First-principles data

Q: What does DFT (PBEsol) give for La2LuO6Sc (space group P3m1) (remark: doubtful)?
A: The hole mass (harmonic mean over directions) is 2.385 m_e.

Task: estimate the DFT (r2SCAN) result for Cd4S2Se2TeZn (space group C2) (remark: doubtful).
Answer: hole mass (harmonic mean over directions) 0.309 m_e

Task: estimate the DFT (LDA) result for MgSe3TeZn3 (space group R3m).
Answer: hole mass (harmonic mean over directions) 0.227 m_e

Task: estimate the DFT (r2SCAN) result for Y3BiMo4N12 (space group C2).
Answer: hole mass (harmonic mean over directions) 1.613 m_e, median energy of the optical transitions 4.791 eV and energy of mixing from YMoN3 and BiMoN3 in the C2/c structure 14.45 meV/atom

Q: What does SCAN+rVV10 give for CCsNSe (space group Pnma) (remark: doubtful)?
A: The hole mass (harmonic mean over directions) is 3.139 m_e.

Q: What does DFT (PBEsol) give for Br6CaCsIn (space group P312) (remark: doubtful)?
A: The hole mass (harmonic mean over directions) is 2.500 m_e.

Q: What does DFT (PBEsol) give for CuAgAl2STe3 (space group P1)?
A: The hole mass (harmonic mean over directions) is 0.282 m_e, the shear modulus (Hill average) is 22.34 GPa, the Young's modulus (Hill average) is 59.52 GPa, the highest zone-centre vibration of the computed cell is 389.1 cm⁻¹, the energy of mixing from Cu2Al2STe3 and Ag2Al2STe3 in the C2 structure is 5.440 meV/atom and the Poisson's ratio (Hill average) is 0.332.

Q: What does DFT (r2SCAN) give for Li4Y3LuPt4Ge4 (space group P-43m) (remark: doubtful: the cell isn't fully relaxed)?
A: The hole mass (harmonic mean over directions) is 0.207 m_e and the energy of mixing from LiLuPtGe and LiYPtGe in the F-43m structure is -0.064 meV/atom.

Task: estimate the DFT (r2SCAN) result for Br3Cd2ClF2K2 (space group Pm) (remark: doubtful).
Answer: hole mass (harmonic mean over directions) 1.098 m_e

Task: estimate the rev-vdW-DF2 result for Ti3Fe5RuSi3 (space group Imm2) (remark: doubtful: the gap is so narrow that the bands may be inverted).
Answer: hole mass (harmonic mean over directions) 0.338 m_e

Q: What does DFT (r2SCAN) give for As2BaMnO8 (space group C2/m) (remark: not the ground state; doubtful)?
A: The hole mass (harmonic mean over directions) is 2.734 m_e.

Q: What does r2SCAN+D3(BJ) give for TaOI2 (space group C2/m) (remark: doubtful)?
A: The hole mass (harmonic mean over directions) is 1.439 m_e.

Task: estimate the DFT (r2SCAN) result for PbSn5Se5S (space group Cm) (remark: doubtful: the gap is so narrow that the bands may be inverted).
Answer: hole mass (harmonic mean over directions) 0.296 m_e

Q: What does DFT (r2SCAN) give for GeO4V (space group I41md)?
A: The hole mass (harmonic mean over directions) is 3.916 m_e, the largest spin moment on one atom is 1.022 μB and the median energy of the optical transitions is 5.601 eV.

Task: estimate the DFT (PBEsol) result for ordered In0.2Ga0.8As (space group Cm) (remark: doubtful: the gap is so narrow that the bands may be inverted).
Answer: hole mass (harmonic mean over directions) 0.046 m_e

Task: estimate the rev-vdW-DF2 result for a 2D sheet of BiI2S2Sb (space group Pmn21) (2-layer slab) (remark: doubtful).
Answer: hole mass (harmonic mean over directions) 1.355 m_e

Task: estimate the DFT (r2SCAN) result for Cd2Pb2Se5Sn (space group R-3m).
Answer: hole mass (harmonic mean over directions) 0.481 m_e

Q: What does r2SCAN+rVV10 give for a sheet of 2H-SnS2 (space group P-3m1) (2 layers)?
A: The hole mass (harmonic mean over directions) is 0.439 m_e.

Task: estimate the hybrid DFT (HSE06) result for AlAsGa3P2Sb (space group P1).
Answer: hole mass (harmonic mean over directions) 0.215 m_e and energy of mixing from Ga3AlP2Sb2 and Ga3AlP2As2 in the Pm structure 12.15 meV/atom

Task: estimate the DFT (r2SCAN) result for AgBr6KRe (space group P312) (remark: doubtful).
Answer: hole mass (harmonic mean over directions) 2.224 m_e

Task: estimate the rVV10 result for a 2D sheet of ordered W0.4Mo0.6Se2 (space group Cm) (2-layer slab).
Answer: hole mass (harmonic mean over directions) 1.252 m_e

Q: What does rVV10 give for a 2D sheet of Cd2Cl6Mg (space group C2/m) (layer number N = 1) (remark: doubtful)?
A: The hole mass (harmonic mean over directions) is 1.135 m_e.

Task: estimate the DFT (r2SCAN) result for AlGaNb2O8 (space group P-1) (remark: doubtful).
Answer: hole mass (harmonic mean over directions) 2.147 m_e

Task: estimate the DFT (PBEsol) result for Cs2PbSn2Te4 (space group C2/m).
Answer: hole mass (harmonic mean over directions) 0.458 m_e, shear modulus (Hill average) 10.27 GPa, Young's modulus (Hill average) 26.24 GPa, Poisson's ratio (Hill average) 0.278 and longitudinal speed of sound in a polycrystal 2.389 km/s

Task: estimate the TM result for Br2Cl4Cs2Hf (space group C2/m) (remark: doubtful).
Answer: hole mass (harmonic mean over directions) 3.283 m_e

Q: What does DFT (r2SCAN) give for CuAg3Cd2I8 (space group C2) (remark: doubtful: two programs disagree under PBEsol)?
A: The hole mass (harmonic mean over directions) is 0.928 m_e.

Task: estimate the rVV10 result for a sheet of ZrSn3S7Se (space group Pm) (1 layer) (remark: doubtful: the gap is so narrow that the bands may be inverted).
Answer: hole mass (harmonic mean over directions) 0.311 m_e

Q: What does DFT (r2SCAN) give for Hg2MgSe5Zn2 (space group I-4m2)?
A: The hole mass (harmonic mean over directions) is 0.217 m_e.

Q: What does DFT (PBEsol) give for Ba4SSeTe2 (space group Pmm2)?
A: The hole mass (harmonic mean over directions) is 0.447 m_e, the shear modulus (Hill average) is 20.62 GPa, the Young's modulus (Hill average) is 52.10 GPa, the highest zone-centre vibration of the computed cell is 172.3 cm⁻¹, the energy of mixing from Ba2SeTe and Ba2STe in the Pmmn structure is 2.654 meV/atom and the Poisson's ratio (Hill average) is 0.264.

Task: estimate the PBEsol+D3(BJ) result for K2MgSnTe4 (space group I-42m).
Answer: hole mass (harmonic mean over directions) 0.647 m_e

Task: estimate the MS0 result for AgO2Rb3STl2 (space group P-4m2) (remark: doubtful).
Answer: hole mass (harmonic mean over directions) 0.696 m_e

Q: What does DFT (LDA) give for CdHf2MgO10Ti2 (space group Cm) (remark: doubtful)?
A: The hole mass (harmonic mean over directions) is 4.774 m_e.